Calculated properties

GW (G₀W₀@r2SCAN) run on alpha-K2Te2, start: r²SCAN finished: theoretical bandgap = 2.0 eV
DFT-HSE06 run on Sr3Zn3Sb4 (I-43d) finished: theoretical bandgap = 0.9 eV